{"formula": "KNa₂CrO₄", "sg": "I222, orthorhombic", "xc": "r2SCAN+U shifted to the HSE06 gap", "calculated onset above band gap [eV]": 0.27, "onset of direct absorption at 10 per μm [eV]": 4.37, "direct absorption at 589 nm [per μm]": 0.00, "efficiency of an ideal solar cell 0.5 μm thick by direct absorption [%]": 2.2}